When a (0001) slab of Sr3CrN3 in P63/m, No. 176 (13.1 Å film) is calculated with SevenNet-0 (machine-learned potential), the specific surface energy is 0.33 J/m2.
When a (001) slab of rutile tungsten(IV) oxide (4.0 Å film) is calculated with DFT-PBE (remark: doubtful: it includes the strain energy of another functional's geometry), the specific surface energy is 1.71 J/m2.
We ran PET-OMAD-S (machine-learned potential) on the (001) surface of Ta2NbC3 in I4/mmm (13.3 Å film) and found that its specific surface energy is 1.55 J/m2.
We ran DFT-PBEsol on a (0001) slab of beta-trisilicon tetranitride in P63/m, No. 176 (5.8 Å film) and found that its specific surface energy is 2.79 J/m2. Experimentally, Si3N4 (phase not stated) has a mean surface energy of 1.8 J/m² (clean powder).
We ran DFT-PBEsol on a (110) slab of Co2PdNi in Pmmm, No. 47 (4.2 Å film) and found that its specific surface energy is 2.02 J/m2.
When a (11-20) slab of CuPt-ordered Ga2AsSb (6.2 Å film) is calculated with MACE-MPA-0 (machine-learned potential), the specific surface energy is 0.45 J/m2.
When a (100) slab of In5P3As2 in I-4m2, No. 119 (8.6 Å film) is calculated with TPSS (remark: doubtful: it includes the strain energy of another functional's geometry), the specific surface energy is 0.50 J/m2.
When a (110) slab of TiVN2 in P4/mmm, No. 123 (6.2 Å film) is calculated with DFT (LDA) (remark: doubtful: it includes the strain energy of another functional's geometry), the specific surface energy is 1.67 J/m2.
When a (001) slab of B27-titanium monoboride (9.1 Å film) is calculated with DFT (LDA) (remark: doubtful: it includes the strain energy of another functional's geometry), the specific surface energy is 3.48 J/m2.
We ran DFT-PBE on a (311) slab of elemental ruthenium (Ru) in Fm-3m, No. 225 (11.5 Å film) and found that its specific surface energy is 2.93 J/m2.
We ran PBE+D3(BJ) on a (11-20) slab of Al4P3As in R3m, No. 160 (3.9 Å film) (remark: doubtful: it includes the strain energy of another functional's geometry) and found that its specific surface energy is 0.89 J/m2.
When the (100) surface of anhydrite (CaSO4) in Cmcm (10.5 Å film) is calculated with DFT-r2SCAN, the specific surface energy is 0.35 J/m2.
We ran PBEsol+D3(BJ) on the (010) surface of Ag3In2BiO6 in C2/m (5.1 Å film) (remark: doubtful: it includes the strain energy of another functional's geometry) and found that its specific surface energy is 1.30 J/m2.
We ran DFT-PBEsol on a (010) slab of NbW2Mo3 in Amm2, No. 38 (9.0 Å film) (remark: doubtful: it includes the strain energy of another functional's geometry) and found that its specific surface energy is 3.30 J/m2.
When a (001) slab of rock-salt lanthanum monotelluride in Fm-3m, No. 225 (9.7 Å film) is calculated with RPBE (remark: doubtful: it includes the strain energy of another functional's geometry), the specific surface energy is 0.25 J/m2.
When a (001) slab of orthorhombic indium(II) sulfide in Pnnm, No. 58 (7.9 Å film) is calculated with DFT-PBEsol, the specific surface energy is 0.37 J/m2.
We ran PET-MAD-S 1.6 (machine-learned potential) on a (010) slab of barium diazenide (BaN2) in C2/c, No. 15 (8.7 Å film) and found that its specific surface energy is 0.65 J/m2.
When a (11-20) slab of indium gallium zinc oxide (InGaZnO4) in R3m, No. 160 (8.3 Å film) is calculated with PBE+D3(BJ) (remark: doubtful: it includes the strain energy of another functional's geometry), the specific surface energy is 1.26 J/m2.
We ran EAM (force field) on the (100) surface of TaNi3 in Pmmn (4.2 Å film) and found that its specific surface energy is 2.08 J/m2.
When a (010) slab of KEuAu2Al2 in Cm, No. 8 (9.7 Å film) is calculated with DFT-PBE, the specific surface energy is 0.57 J/m2.
When a (11-20) slab of Al2AsBi in R3m, No. 160 (6.4 Å film) is calculated with PET-OMat-S (machine-learned potential), the specific surface energy is 0.44 J/m2.
We ran DFT-PBE on the (11-20) surface of wurtzite ZnS in P63mc (3.8 Å film) and found that its specific surface energy is 0.29 J/m2.
When a (11-20) slab of Ni2SbAs in P-6m2, No. 187 (9.4 Å film) is calculated with DFT-r2SCAN (remark: doubtful: it includes the strain energy of another functional's geometry), the specific surface energy is 1.00 J/m2.
When a (110) slab of gallium monoarsenide (GaAs) (8.0 Å film) is calculated with DFT-PBEsol, the specific surface energy is 0.68 J/m2. In experiments on the (110) surface of GaAs (F-43m), the surface energy is 0.86 J/m² (zinc-blende, (110) face).
When a (11-20) slab of CuPt-ordered InAlP2 (4.0 Å film) is calculated with DFT-PBEsol, the specific surface energy is 0.66 J/m2.
When the (010) surface of TaVO5 in P21/m (3.7 Å film) is calculated with r2SCAN+rVV10 (remark: doubtful: it includes the strain energy of another functional's geometry), the specific surface energy is 0.73 J/m2.
We ran MACE-MPA-0 (machine-learned potential) on a (001) slab of CaMgO4 in P21/c, No. 14 (7.7 Å film) and found that its specific surface energy is 0.64 J/m2.
We ran DFT-PBEsol on the (100) surface of FePd2Ni4 in C2/m (4.2 Å film) and found that its specific surface energy is 2.20 J/m2.
We ran DFT-PBE on a (010) slab of WMoSi4 in Pmmn, No. 59 (7.9 Å film) and found that its specific surface energy is 2.36 J/m2.
We ran MACE-MPA-0+D3(BJ) (machine-learned potential) on the (010) surface of Mg3ZnO4 in C2/m (6.0 Å film) and found that its specific surface energy is 2.33 J/m2.
We ran optB88-vdW on the (110) surface of RuCoSi2 in P4/mmm (4.1 Å film) (remark: doubtful: it includes the strain energy of another functional's geometry) and found that its specific surface energy is 1.39 J/m2.
When a (100) slab of MgBi2O6 in P42/mnm, No. 136 (9.7 Å film) is calculated with DFT-PBEsol, the specific surface energy is 1.04 J/m2.